Relaxed structures from a DFT study of W on C's site at the Lomer edge dislocation in C (Fd-3m)

They can include metastable forms and reference structures, such as a clean host or a free molecule. Learned potentials proposed many of the starting structures, and made any amorphous part.

The defect in the dipole's cell (C559W, net moment 2 μB), relaxed in r2SCAN:
560
Lattice="12.608 -12.6352 -1.2587 12.6073 12.6352 1.2585 0 0 10.0687" pbc="T T T"
C 12.607 -11.258 -0.001
C 13.981 -10.369 -0.001
C 11.469 -10.324 -0.001
C 12.907 -7.661 -0.001
C 15.443 -7.684 -0.001
C 7.976 -7.566 0
C 10.436 -7.627 -0.001
C 11.686 -6.755 0
C 14.188 -6.767 0
C 16.748 -6.779 0
C 6.724 -6.734 0
C 9.224 -6.738 0
C 5.485 -4.228 0
C 7.965 -4.231 0
C 10.4 -4.132 -0.001
C 12.866 -4.07 -0.001
C 15.409 -4.032 0
C 18.011 -3.97 0
C 20.633 -3.969 0
C 6.725 -3.432 0
C 4.316 -3.298 0.001
C 9.137 -3.305 -0.001
C 11.559 -3.191 -0.001
C 14.063 -3.149 -0.001
C 16.646 -3.088 0
C 22.003 -3.084 0.001
C 19.323 -2.997 0
C 7.526 -0.851 0
C 5.93 -0.843 0
C 9.952 -0.551 0
C 0.986 -0.451 0.005
C 3.515 -0.522 0.005
C 12.465 -0.477 0
C 15 -0.428 0
C 23.653 -0.401 0.007
C 17.608 -0.313 0
C 21.051 -0.306 0.001
C 12.467 -12.143 1.254
C 14.065 -9.477 1.258
C 11.559 -9.435 1.258
C 12.866 -8.557 1.258
C 15.41 -8.595 1.258
C 10.399 -8.496 1.258
C 6.724 -5.899 1.258
C 9.224 -5.892 1.258
C 11.686 -5.873 1.258
C 14.188 -5.86 1.258
C 16.748 -5.85 1.258
C 19.322 -5.847 1.258
C 5.471 -5.065 1.258
C 7.977 -5.066 1.258
C 10.436 -5.002 1.258
C 12.907 -4.966 1.258
C 15.443 -4.944 1.258
C 18.029 -4.904 1.258
C 6.725 -2.624 1.258
C 4.382 -2.43 1.258
C 9.071 -2.441 1.258
C 11.469 -2.3 1.258
C 13.979 -2.255 1.258
C 16.58 -2.185 1.258
C 22.07 -2.178 1.258
C 19.321 -2.072 1.258
C 5.643 -1.671 1.258
C 7.812 -1.677 1.258
C 3.328 -1.415 1.258
C 10.132 -1.437 1.258
C 12.606 -1.363 1.258
C 15.14 -1.312 1.258
C 23.515 -1.291 1.258
C 17.775 -1.191 1.258
C 20.882 -1.183 1.258
C 5.176 1.2 1.258
C 8.274 1.18 1.261
C 2.538 1.326 1.258
C 10.91 1.302 1.26
C 13.447 1.355 1.26
C 15.925 1.428 1.259
C 22.736 1.451 1.258
C 18.249 1.67 1.26
C 20.418 1.678 1.258
C 6.709 2.073 1.259
C 3.976 2.193 1.258
C 9.458 2.173 1.262
C 12.071 2.247 1.26
C 14.585 2.292 1.26
C 16.99 2.429 1.261
C 21.675 2.449 1.258
C 19.332 2.624 1.259
C 5.42 4.908 1.259
C 8.006 4.901 1.26
C 10.595 4.937 1.26
C 13.142 4.966 1.257
C 15.622 4.996 1.261
C 18.08 5.065 1.259
C 6.713 5.847 1.259
C 9.288 5.849 1.26
C 11.854 5.861 1.259
C 14.369 5.873 1.26
C 16.832 5.892 1.259
C 15.658 8.511 1.262
C 10.63 8.607 1.262
C 13.184 8.572 1.298
C 11.98 9.502 1.27
C 14.506 9.465 1.271
C 12.608 -11.261 2.515
C 13.981 -10.371 2.516
C 11.47 -10.327 2.516
C 12.907 -7.662 2.517
C 15.443 -7.684 2.516
C 7.977 -7.566 2.517
C 10.436 -7.628 2.517
C 11.686 -6.755 2.517
C 14.188 -6.767 2.516
C 16.748 -6.779 2.516
C 6.724 -6.734 2.516
C 9.224 -6.738 2.517
C 5.485 -4.228 2.516
C 7.965 -4.231 2.516
C 10.4 -4.133 2.517
C 12.866 -4.07 2.517
C 15.409 -4.032 2.516
C 18.011 -3.97 2.516
C 20.633 -3.969 2.516
C 6.725 -3.432 2.516
C 4.316 -3.298 2.515
C 9.137 -3.305 2.517
C 11.559 -3.192 2.516
C 14.063 -3.149 2.516
C 16.646 -3.089 2.516
C 22.003 -3.084 2.515
C 19.323 -2.997 2.516
C 7.526 -0.852 2.516
C 5.93 -0.843 2.516
C 9.951 -0.552 2.517
C 0.986 -0.451 2.512
C 3.515 -0.522 2.511
C 12.465 -0.478 2.516
C 15 -0.429 2.516
C 23.654 -0.401 2.509
C 17.609 -0.314 2.516
C 21.052 -0.306 2.515
C 5.006 0.32 2.514
C 8.443 0.305 2.516
C 2.401 0.442 2.513
C 11.053 0.419 2.517
C 13.588 0.468 2.516
C 16.104 0.541 2.516
C 22.556 0.565 2.512
C 18.536 0.844 2.516
C 20.133 0.851 2.516
C 6.714 2.998 2.517
C 4.04 3.096 2.517
C 9.394 3.081 2.517
C 11.985 3.144 2.517
C 14.494 3.187 2.517
C 16.922 3.299 2.517
C 21.742 3.311 2.517
C 19.332 3.433 2.517
C 5.403 3.975 2.517
C 8.024 3.967 2.517
C 10.631 4.028 2.517
C 13.184 4.069 2.517
C 15.656 4.127 2.517
C 18.091 4.229 2.517
C 20.571 4.234 2.517
C 16.831 6.742 2.517
C 9.29 6.78 2.517
C 11.855 6.772 2.517
C 14.367 6.761 2.517
C 15.62 7.636 2.517
C 8.009 7.731 2.517
C 10.598 7.69 2.517
C 13.142 7.676 2.517
C 12.066 10.398 2.517
C 14.595 10.356 2.517
C 13.453 11.292 2.517
C 13.184 8.572 3.735
C 12.468 -12.147 3.773
C 14.064 -9.478 3.775
C 11.559 -9.437 3.775
C 12.866 -8.558 3.775
C 15.409 -8.596 3.775
C 10.4 -8.497 3.775
C 6.726 -5.899 3.775
C 9.224 -5.892 3.775
C 11.686 -5.873 3.775
C 14.187 -5.86 3.775
C 16.747 -5.851 3.775
C 19.318 -5.848 3.774
C 5.474 -5.065 3.774
C 7.978 -5.066 3.775
C 10.436 -5.002 3.775
C 12.907 -4.966 3.775
C 15.442 -4.944 3.775
C 18.027 -4.904 3.774
C 6.727 -2.624 3.775
C 4.384 -2.428 3.772
C 9.071 -2.44 3.775
C 11.469 -2.3 3.775
C 13.978 -2.255 3.775
C 16.58 -2.185 3.775
C 22.068 -2.177 3.771
C 19.32 -2.072 3.774
C 5.644 -1.671 3.774
C 7.812 -1.677 3.775
C 3.336 -1.404 3.76
C 10.132 -1.437 3.775
C 12.606 -1.363 3.775
C 15.14 -1.312 3.775
C 23.508 -1.275 3.758
C 17.775 -1.191 3.775
C 20.882 -1.183 3.774
C 5.172 1.196 3.774
C 8.273 1.179 3.772
C 2.537 1.322 3.774
C 10.91 1.302 3.773
C 13.447 1.355 3.774
C 15.925 1.428 3.774
C 22.739 1.445 3.774
C 18.249 1.67 3.773
C 20.419 1.677 3.775
C 6.709 2.072 3.774
C 3.974 2.191 3.775
C 9.458 2.173 3.771
C 12.071 2.247 3.773
C 14.585 2.291 3.773
C 16.991 2.429 3.772
C 21.677 2.445 3.775
C 19.333 2.623 3.774
C 5.42 4.907 3.775
C 8.006 4.901 3.774
C 10.595 4.937 3.773
C 13.142 4.966 3.776
C 15.622 4.996 3.772
C 18.08 5.065 3.774
C 6.713 5.847 3.774
C 9.288 5.849 3.773
C 11.854 5.861 3.774
C 14.369 5.873 3.773
C 16.832 5.892 3.774
C 15.658 8.511 3.771
C 10.63 8.607 3.771
C 11.98 9.502 3.763
C 14.506 9.464 3.762
C 12.608 -11.263 5.034
C 13.981 -10.372 5.034
C 11.47 -10.328 5.034
C 12.907 -7.662 5.034
C 15.442 -7.684 5.033
C 7.979 -7.568 5.033
C 10.437 -7.628 5.034
C 11.686 -6.756 5.034
C 14.187 -6.768 5.034
C 16.744 -6.78 5.033
C 6.729 -6.736 5.033
C 9.226 -6.739 5.033
C 5.49 -4.229 5.033
C 7.967 -4.231 5.033
C 10.401 -4.132 5.034
C 12.865 -4.07 5.034
C 15.408 -4.032 5.034
C 18.007 -3.971 5.033
C 20.623 -3.971 5.032
C 6.728 -3.431 5.033
C 4.318 -3.299 5.031
C 9.137 -3.305 5.034
C 11.559 -3.191 5.034
C 14.063 -3.149 5.034
C 16.645 -3.089 5.033
C 22.001 -3.086 5.031
C 19.32 -2.997 5.032
C 7.525 -0.851 5.033
C 5.927 -0.844 5.034
C 9.951 -0.551 5.033
C 0.988 -0.454 5.03
C 3.508 -0.529 5.031
C 12.465 -0.477 5.033
C 15 -0.428 5.033
C 23.661 -0.409 5.03
C 17.609 -0.314 5.033
C 21.054 -0.308 5.033
C 5.003 0.317 5.033
C 8.444 0.307 5.033
C 2.398 0.439 5.033
C 11.053 0.42 5.033
C 13.588 0.469 5.033
C 16.105 0.542 5.033
C 22.56 0.559 5.034
C 18.535 0.845 5.033
C 20.133 0.85 5.034
C 6.712 2.996 5.032
C 4.039 3.095 5.033
C 9.387 3.07 5.024
C 11.982 3.137 5.03
C 14.497 3.18 5.03
C 16.928 3.29 5.026
C 21.744 3.309 5.033
C 19.334 3.431 5.032
C 5.401 3.973 5.033
C 8.018 3.962 5.03
C 10.614 4.005 5.02
C 13.182 4.061 5.032
C 15.67 4.109 5.021
C 18.095 4.226 5.031
C 20.573 4.233 5.033
C 16.835 6.74 5.031
C 9.282 6.777 5.03
C 11.845 6.773 5.03
C 14.376 6.761 5.026
C 15.623 7.636 5.03
C 8.004 7.73 5.032
C 10.593 7.689 5.029
C 13.151 7.695 4.972
C 12.047 10.431 5.005
C 14.622 10.392 5.007
C 13.458 11.306 5.022
C 13.224 8.764 6.038
C 14.53 9.508 6.24
C 11.979 9.552 6.241
C 12.468 -12.147 6.294
C 14.064 -9.478 6.292
C 11.559 -9.437 6.292
C 12.866 -8.558 6.292
C 15.409 -8.596 6.292
C 10.4 -8.497 6.292
C 6.738 -5.9 6.292
C 9.228 -5.892 6.292
C 11.687 -5.873 6.292
C 14.186 -5.86 6.292
C 16.741 -5.85 6.292
C 19.3 -5.847 6.292
C 5.496 -5.067 6.292
C 7.984 -5.066 6.292
C 10.438 -5.002 6.292
C 12.907 -4.966 6.292
C 15.439 -4.945 6.292
C 18.017 -4.906 6.292
C 6.725 -2.624 6.292
C 4.38 -2.432 6.292
C 9.07 -2.44 6.292
C 11.469 -2.3 6.292
C 13.978 -2.255 6.292
C 16.58 -2.185 6.292
C 22.075 -2.183 6.292
C 19.321 -2.074 6.292
C 5.641 -1.672 6.292
C 7.811 -1.676 6.292
C 3.324 -1.418 6.292
C 10.132 -1.437 6.292
C 12.606 -1.363 6.292
C 15.14 -1.311 6.292
C 23.522 -1.295 6.292
C 17.775 -1.191 6.292
C 20.887 -1.185 6.292
C 5.171 1.196 6.292
C 8.274 1.18 6.291
C 2.537 1.321 6.292
C 10.91 1.301 6.291
C 13.448 1.354 6.291
C 15.925 1.428 6.291
C 22.74 1.444 6.292
C 18.249 1.671 6.291
C 20.419 1.677 6.292
C 6.709 2.072 6.292
C 3.974 2.191 6.292
C 9.459 2.173 6.29
C 12.07 2.245 6.291
C 14.586 2.29 6.291
C 16.99 2.43 6.29
C 21.677 2.444 6.292
C 19.333 2.624 6.292
C 5.416 4.907 6.291
C 7.996 4.897 6.288
C 10.566 4.895 6.263
C 13.139 4.948 6.294
C 15.644 4.963 6.266
C 18.086 5.062 6.289
C 6.703 5.845 6.291
C 9.263 5.838 6.284
C 11.795 5.802 6.272
C 14.408 5.824 6.271
C 16.843 5.887 6.286
C 15.663 8.51 6.282
C 10.62 8.595 6.282
C 12.608 -11.261 7.552
C 13.981 -10.371 7.551
C 11.47 -10.327 7.551
C 12.907 -7.662 7.551
C 15.442 -7.684 7.551
C 7.979 -7.567 7.551
C 10.437 -7.628 7.551
C 11.686 -6.755 7.551
C 14.187 -6.768 7.551
C 16.744 -6.779 7.551
C 6.729 -6.735 7.552
C 9.225 -6.739 7.551
C 5.49 -4.229 7.552
C 7.967 -4.23 7.551
C 10.401 -4.132 7.551
C 12.865 -4.07 7.551
C 15.408 -4.032 7.551
C 18.007 -3.971 7.551
C 20.623 -3.971 7.552
C 6.728 -3.431 7.552
C 4.318 -3.298 7.554
C 9.137 -3.305 7.551
C 11.559 -3.191 7.551
C 14.063 -3.149 7.551
C 16.645 -3.088 7.551
C 22.001 -3.086 7.553
C 19.32 -2.997 7.552
C 7.525 -0.851 7.551
C 5.928 -0.844 7.551
C 9.951 -0.551 7.551
C 0.988 -0.454 7.554
C 3.508 -0.528 7.554
C 12.465 -0.477 7.551
C 15 -0.428 7.551
C 23.66 -0.409 7.554
C 17.608 -0.313 7.551
C 21.054 -0.308 7.551
C 5.003 0.318 7.551
C 8.444 0.307 7.551
C 2.398 0.439 7.552
C 11.052 0.42 7.551
C 13.589 0.469 7.551
C 16.105 0.542 7.551
C 22.559 0.558 7.551
C 18.534 0.845 7.551
C 20.133 0.85 7.551
C 6.712 2.997 7.551
C 4.039 3.095 7.551
C 9.389 3.072 7.551
C 11.982 3.135 7.551
C 14.497 3.18 7.551
C 16.926 3.293 7.551
C 21.743 3.309 7.551
C 19.334 3.432 7.551
C 5.401 3.974 7.551
C 8.019 3.963 7.551
C 10.619 4.006 7.551
C 13.183 4.057 7.551
C 15.665 4.113 7.551
C 18.094 4.228 7.551
C 20.573 4.233 7.551
C 11.566 6.569 7.551
C 14.584 6.585 7.551
C 16.875 6.74 7.551
C 9.218 6.778 7.551
C 15.671 7.622 7.551
C 7.971 7.725 7.551
C 10.505 7.652 7.551
W 13.074 7.68 7.551
C 12.084 10.408 7.551
C 14.595 10.366 7.551
C 13.454 11.296 7.551
C 12.467 -12.143 8.813
C 14.064 -9.477 8.81
C 11.559 -9.435 8.809
C 12.866 -8.557 8.809
C 15.41 -8.595 8.81
C 10.399 -8.496 8.809
C 6.726 -5.899 8.81
C 9.224 -5.892 8.81
C 11.686 -5.873 8.809
C 14.187 -5.86 8.81
C 16.747 -5.851 8.81
C 19.318 -5.848 8.811
C 5.474 -5.065 8.811
C 7.978 -5.066 8.81
C 10.436 -5.002 8.81
C 12.907 -4.966 8.81
C 15.442 -4.944 8.81
C 18.027 -4.904 8.81
C 6.727 -2.623 8.81
C 4.385 -2.428 8.813
C 9.071 -2.44 8.81
C 11.469 -2.3 8.81
C 13.978 -2.255 8.81
C 16.58 -2.184 8.81
C 22.067 -2.177 8.814
C 19.32 -2.072 8.81
C 5.644 -1.67 8.811
C 7.812 -1.676 8.81
C 3.336 -1.404 8.825
C 10.132 -1.437 8.81
C 12.606 -1.363 8.81
C 15.14 -1.311 8.81
C 23.508 -1.275 8.827
C 17.775 -1.19 8.81
C 20.881 -1.183 8.811
C 5.172 1.197 8.81
C 8.274 1.18 8.811
C 2.537 1.323 8.811
C 10.91 1.301 8.811
C 13.448 1.354 8.81
C 15.925 1.428 8.81
C 22.739 1.445 8.81
C 18.249 1.671 8.81
C 20.419 1.677 8.809
C 6.709 2.073 8.81
C 3.974 2.192 8.81
C 9.459 2.173 8.812
C 12.07 2.245 8.811
C 14.586 2.29 8.811
C 16.99 2.43 8.811
C 21.676 2.445 8.809
C 19.332 2.624 8.81
C 5.416 4.907 8.81
C 7.996 4.897 8.814
C 10.566 4.895 8.839
C 13.139 4.948 8.808
C 15.644 4.963 8.835
C 18.086 5.062 8.812
C 6.703 5.846 8.811
C 9.263 5.838 8.818
C 11.795 5.802 8.829
C 14.408 5.824 8.83
C 16.843 5.887 8.815
C 15.663 8.51 8.82
C 10.62 8.595 8.82
C 14.53 9.508 8.862
C 11.979 9.552 8.861
C 13.224 8.764 9.064
C 5.006 0.321 10.071
C 8.445 0.307 10.069
C 2.401 0.442 10.071
C 11.053 0.42 10.069
C 13.588 0.469 10.069
C 16.104 0.542 10.069
C 22.556 0.565 10.073
C 18.534 0.846 10.069
C 20.132 0.851 10.069
C 6.712 2.997 10.07
C 4.039 3.096 10.068
C 9.387 3.07 10.077
C 11.982 3.137 10.072
C 14.497 3.18 10.072
C 16.928 3.29 10.076
C 21.743 3.311 10.068
C 19.334 3.432 10.069
C 5.401 3.974 10.069
C 8.018 3.962 10.072
C 10.614 4.005 10.082
C 13.182 4.061 10.07
C 15.67 4.109 10.081
C 18.094 4.226 10.071
C 20.572 4.234 10.068
C 16.835 6.74 10.07
C 9.282 6.777 10.071
C 11.845 6.773 10.072
C 14.376 6.761 10.076
C 15.623 7.636 10.072
C 8.004 7.73 10.07
C 10.593 7.689 10.073
C 13.151 7.695 10.13
C 12.047 10.431 10.097
C 14.623 10.392 10.095
C 13.458 11.306 10.08
